Computed values

[PBEsol] As2In6P3Sb (P-4m2), neutral Sb-on-As antisite, 24-atom cell: mean outward shift of the defect site's first shell of neighbours = 0.120 Å, largest shift of a host atom = 0.122 Å